Calculated properties

diamond cubic silicon, Zn–vacancy pair (ZnSi–VSi), charge -2, spin 1, about C3v symmetry, nucleus: Si with 3 Si at 2.37 Å, with the most spin, mean of 3 alike; DD-PBE0 on HSE06 geometries; spin-up minus spin-down electron count in the atom's Voronoi cell 0.329 electrons